With r2SCAN, we obtain for a (100)-oriented LaOPZn surface in P4/nmm, No. 129 (LaOPZn-terminated, with LaOPZn beneath) a surface energy σ of 1.0 J/m^2.